Compound; Space group; Case; Theory; Result
Ca3MgSi4O12; Ia-3; -; HSE06 hybrid DFT; calculated least direct gap 6.70 eV
Mn2Co5Ir13; P4/mmm; -; r2SCAN meta-GGA; "largest atomic moment 3.40 μB; magnetisation 0.00 T; size of the spin polarisation at Fermi level 0.00 %; lead of parallel spins over the best other order -54 meV per magnetic atom"
SrRh2P4; I4/mmm; -; r2SCAN meta-GGA; "shear modulus 55 GPa; Young's modulus 143 GPa"
SrPdO3; Cmcm; -; r2SCAN meta-GGA; calculated band gap 0.8 eV
Ti4CuAu3; Amm2; -; r2SCAN meta-GGA; "largest atomic moment 0.93 μB; magnetisation 0.00 T; size of the spin polarisation at Fermi level 0.00 %; lead of parallel spins over the best other order -6.9 meV per magnetic atom"
Al2GeS2; P-3m1; -; HSE06 hybrid DFT; calculated band gap 0.1 eV
Ag8Zn15Al8Sn2Te31; P1; -; HSEsol; volume 29 Å³ per atom
FeOF; Pbam; -; r2SCAN+U, with faces that a learned potential relaxed and DFT didn't; formation energy of a 5 nm particle, from slabs that a learned potential relaxed and DFT didn't -2.025 eV per atom
Li3AsSe4; I-42m; -; r2SCAN+rVV10; volume 23 Å³ per atom
Nb2Ni5Si3P3S2; P3m1; -; r2SCAN meta-GGA; "density 5.53 g/cm³; energy above competing phases 54 meV/atom; cohesive energy 5.09 eV/atom; states at Fermi level 0.45 per eV per atom"
Lu2Ti2O5Se2; Cmmm; -; r2SCAN meta-GGA; formation energy -3.0 eV per atom
K3WO5; Pnma; -; r2SCAN+U; formation energy -2.0 eV per atom
CsAlW2O8; P-3m1; -; r2SCAN+rVV10; formation energy -2.6 eV per atom
PbHf2SnSe2S4; P21/c; -; r2SCAN+rVV10, with faces that a learned potential relaxed and DFT didn't; formation energy of a 5 nm particle, from slabs that a learned potential relaxed and DFT didn't -1.216 eV per atom
MgP2O6 (magnesium metaphosphate); C2/c; (110) surface plane; r2SCAN meta-GGA; surface energy 0.6 J/m²
K16PdTi15S40; P1; -; r2SCANh; calculated band gap 1.9 eV